Calculated properties

## Ti2Ir6B (#225)
r²SCAN results
density: 17.00 g/cm³
energy above competing phases: 5 meV/atom
cohesive energy: 7.21 eV/atom
states at Fermi level: 0.33 per eV per atom